| formula | space group | system | theory | remark | result |
|---|---|---|---|---|---|
| NiCu7Zn4 | No. 2 | Pt_{Cu} defect (next to 7 Cu, 2 Ni and 3 Zn), on 1 of 14 sublattice sites | HSE06 | - | density of states within about 0.4 eV of the Fermi energy 0.259 states/eV per atom |
| CaNi2Cu4 | I4/mmm | (101) surface, 11.3 Å film | HSE06 | - | computed E_g 0.00 eV |
| ordered Ga0.2Al0.8P0.2As0.8 | No. 1 | Sb_{As} defect (site 4 of 4), on 1 of 12 sublattice sites | HSE06 | - | substitution energy 0.94 eV |
| Ag2GaAl6 (100) surface | No. 12 | d_slab = 4.2 Å | r2SCAN | - | computed E_g 0.00 eV |
| Nb3Si5C8 | No. 156 | - | PET-OMAD-S (machine-learned potential) | - | bulk modulus B 198 GPa |
| HgSe (100) surface | No. 59 | d_slab = 10.8 Å | r2SCAN | doubtful: it includes the strain energy of another functional's geometry | γ_surf 0.18 J/m² |
| TiTaNb | No. 107 | - | PBEsol | without LO-TO splitting | highest-frequency Γ mode without LO–TO splitting 202 cm-1 |
| Sc4RuIr3 | I4/mmm | neutral Ru vacancy, 32-atom cell, from the pure elements | PET-MAD-S 1.6 (machine-learned potential) | - | defect formation enthalpy ΔH_f 1.10 eV |
| ZnHfN2 | No. 122 | - | EV93 | doubtful | m_h* (harmonic average over directions) 1.466 m_e |
| Cu2HgSnTe4 | No. 121 | Ti_{Hg} defect, on 1 of 4 sublattice sites | r2SCAN | doubtful | net μ_spin per cell 0.447 μB; largest single-site spin moment (m_max) 0.682 μB |
| LaScNi2Ga2 (10-10) surface | No. 164 | d_slab = 11.0 Å | SOGGA | - | density of states within about 0.2 eV of the Fermi energy 0.889 states/eV per atom |
| Hf3TiBr10I2 | Cm | - | r2SCAN+D3(BJ) | doubtful | computed E_g 0.26 eV |
| ordered Zr2N2Te0.5Se0.5 | No. 12 | - | PBEsol | - | enthalpy of formation -1.65 eV atom⁻¹ |
| Y4Al2O | - | thin (100)-oriented layer, ~11 Å thick, indexed on the ordered crystal's axes | r2SCAN | - | density of states within about 0.2 eV of the Fermi energy 0.724 states/eV per atom |
| BaIrAs2 (001) surface | No. 63 | d_slab = 9.0 Å | r2SCAN+D3(BJ) | - | γ_surf 0.89 J/m² |
| TiNbI6 | No. 12 | - | r2SCAN+D3(BJ) | - | average volume per atom 35.4 Å^3/atom |
| L12 VPd3 | - | Sn_{Pd} defect, on 1 of 24 sublattice sites | HSE03 | not the ground state | density of states within about 0.4 eV of the Fermi energy 0.295 states/eV per atom; near-E_F spin polarization 28.64 %; largest single-site spin moment (m_max) 2.051 μB |
| CoRh2Se2S2 | Imma | - | SevenNet-0 (machine-learned potential) | doubtful: the cell and its end members may not have kept one structure | CoRh2S4–CoRh2Se4 mixing energy (Fd-3m endmembers as reference) 8.858 meV/atom |
| Ni5PdSi3 | No. 38 | - | MACE-MPA-0 (machine-learned potential) | - | bulk modulus B 186 GPa |
| Y2GeCl2 | - | two-dimensional crystal | r2SCAN | - | IP 4.43 eV |
| Hf3TiS4Se4 | - | Cl substituting for S (site 4 of 4) in a sheet, 1 in 12 | r2SCAN | doubtful | net μ_spin per cell 1 μB; largest single-site spin moment (m_max) 0.252 μB |
| ordered Sn0.4Ge0.6Se0.2Te0.8 | No. 8 | neutral V_{Ge} defect (site 3 of 3), 30-atom host supercell, chemical potentials taken from the elemental phases | r2SCAN+rVV10 | - | defect formation enthalpy ΔH_f 0.21 eV |
| Sc3UCo6Ge2 | P3m1 | - | PBEsol | - | density of states within about 0.4 eV of the Fermi energy 1.114 states/eV per atom; U2Co3Ge–Sc2Co3Ge mixing energy (P63/mmc endmembers as reference) 30.25 meV/atom |
| ω-Ti | - | - | rev-vdW-DF2 | - | density of states within about 0.4 eV of the Fermi energy 1.228 states/eV per atom |
| Cu9Al4 | No. 215 | neutral V_{Al} defect (11-fold site), 52-atom supercell, Al-rich conditions | r2SCAN+D4 | doubtful | defect formation enthalpy ΔH_f 2.42 eV |
| PtSSe | No. 6 | two-dimensional crystal, number of layers: 1 | rVV10 | - | computed direct band gap 1.373 eV |
| InGaAl4Se6 | No. 8 | - | MS0 | - | computed E_g 2.16 eV |
| Ba2Al (010) surface | No. 12 | d_slab = 6.8 Å | PBEsol | - | work function 2.31 eV |
| CaRhSn2 | - | thin (001)-oriented layer, ≈15 Å thick, Sn → Ga substitution at the outermost Sn sites | rVV10 | - | work function 4.19 eV |
| Ir3Rh3Co10 | No. 5 | - | SOGGA | - | magnetic moment 1.16 Bohr magnetons per atom |
| Cd2Hg2Zn3Te7 | No. 8 | As_{Te} defect (site 2 of 7), on 1 of 21 sublattice sites | r2SCAN | - | lattice constant a 7.738 angstrom; b-axis length 4.472 angstrom; length of lattice vector c 25.96 angstrom; mean dopant–neighbour distance over the 4 closest atoms 2.565 angstrom; volume change per atom -1.376 % |
| PtNi8 (101) surface | No. 139 | d_slab = 12.8 Å | HSE06 | doubtful: the cells may be in different spin or electronic states, so their differences needn't come from the stated change | density of states within about 0.2 eV of the Fermi energy 0.193 states/eV per atom; near-E_F spin polarization -1.38 %; largest single-site spin moment (m_max) 1.224 μB |